Calculated properties

HfCl4 adsorbed on a full inhibitor layer of aniline (bound by aniline + OH* → C6H6N* + H2O; 2.3 per nm²), less one molecule per cell, on hydroxylated m-ZrO2(-111) slab carrying 4.5 bridging OH per nm² (1.33 nm² supercell) was studied in rev-vdW-DF2//r2SCAN+rVV10 (remark: not checked against measurements; includes a rearrangement of the surface), where its molecular adsorption energy (negative if bound) equals -2.44 eV.